Simulation summary

[r²SCAN] La2Cu4Zn3In in P-4m2: states at the Fermi level per eV per atom of its element (La 5d) = 1.30, states at the Fermi level per eV per atom of its element (La 4f) = 0.094, states at the Fermi level per eV per atom of its element (Cu 3d) = 0.10, states at the Fermi level per eV per atom of its element (Zn 3d) = 0.010, states at the Fermi level per eV per atom of its element (In 5s) = 0.043, states at the Fermi level per eV per atom of its element (In 5p) = 0.72
[r²SCAN] Ag2AuZn2 in C2/m: states at the Fermi level = 0.24 per eV per atom